Calculated properties

According to optB88-vdW on rev-vdW-DF2 geometries, an ordered monolayer of the phosphonic acid C11H25O4P (R-PO(OH)2 → RPO3H* + H*, R = 11-hydroxyundecyl, H* on a surface anion) on clean rutile TiO2 (110) surface (5.23 molecules/nm², 2 per cell) (remark: not checked against measurements; sensitive to the slab's thickness; not every molecule is bonded to the surface; protons moved, so the layer isn't quite the equation's product) has an energy change per molecule on reaction of the gas with the uncoated surface (negative if energy is released) of -3.38 eV.

According to HSE06 on r²SCAN geometries, an O atom (bonded to 3 Ga; 3.96 Å from the defect) at interstitial H (charge -1; as a hydroxyl; nearest metals Ga at 2.4 Å, Ga at 2.4 Å, Ga at 2.5 Å, Ga at 2.7 Å and In at 2.9 Å) in amorphous In-Ga mixed oxide with a molar In-to-Ga ratio of 1:2 (remark: such values missed their lab check; a learned potential made the glass; metals trap two of the electrons, and in HSE06 such forms are almost never as stable as charge +1; includes a lasting rearrangement of the glass) has a ¹⁷O quadrupolar coupling constant C_Q of 6.56 MHz.